* CoNi₉Al₂ in P1̄, No. 2: r2SCAN with spin–orbit coupling orbital magnetic moment of cobalt with spins along [1 −0.43 −0.07] 0.073 μB, orbital magnetic moment of cobalt with spins along [0.49 1 −0.09] 0.074 μB
* ScZrMnCo₃ in R3m, No. 160: r2SCAN with spin–orbit coupling orbital moment μ_L of Sc for spins parallel to the c axis -0.012 μB, orbital moment μ_L of Zr for spins parallel to the c axis -0.022 μB, orbital moment μ_L of Mn for spins parallel to the c axis 0.008 μB, orbital moment of Sc for a-axis magnetisation -0.011 μB, orbital moment of Zr for a-axis magnetisation -0.020 μB
* FePt₃ in I4/mmm, No. 139: r2SCAN with spin–orbit coupling orbital moment μ_L of Fe for spins parallel to the c axis 0.091 μB, orbital moment of Fe for a-axis magnetisation 0.081 μB
* SrNiRuAs2 in I-4m2: r2SCAN with spin–orbit coupling orbital moment μ_L of Ni for spins parallel to the c axis 0.008 μB